First-principles data

Formula & System & Theory & Remark & Segregation energy from the film's middle (negative if favorable) [eV per Ti] \\
\hline
free-standing HfO₂ slab (parent phase: monoclinic P21/c, orientation: (1̄11), cation layers: 6) & bare, doped with 1 Ti for Hf per 44 Å² cell, dopants in the outermost cation layer & one-shot HSE06 on r2SCAN+rVV10 orbitals and geometries & the same calculation in r2SCAN+rVV10 missed its lab check & -0.274 \\